* orthorhombic Ti-Pt compound TiPt$_{3}$ in #65, biaxially strained by -0.5% in the (110) plane: DFT-PBE density of electronic states g(E) within roughly 0.4 eV on either side of the Fermi level 0.533 states/eV per atom
* ScZr2C3 in I4/mmm, (001) surface, 20.8 Å film: rev-vdW-DF2 vacuum work function 4.60 eV